Computed values

Calculations on SnSi₂Ge₃ [Imm2] with SevenNet-0 (machine-learned potential) yield a lowest zone-center optical phonon frequency (negative if imaginary) of 66.66 cm-1. With GGA-PBEsol, we obtain for elemental tin (Sn) [I4/mmm] a lowest zone-center optical phonon frequency (negative if imaginary) of 35.40 cm-1.